Ga4FeCuO8 in P-1
functional: r2SCAN+U
largest atomic moment: 3.94 μB
magnetisation: 0.00 T
lead of parallel spins over the best other order: -148 meV per magnetic atom

Al2GaBN4 in Pc
functional: r2SCAN
computed band gap: 0.0 eV

CrScC2 in P6_3/mmc
functional: r2SCAN
computed band gap: 0.0 eV

Rh4Co5Zr in P4/m
functional: r2SCAN
density: 9.98 g/cm³
energy above competing phases: 125 meV/atom
cohesive energy: 5.29 eV/atom
states at Fermi level: 0.74 per eV per atom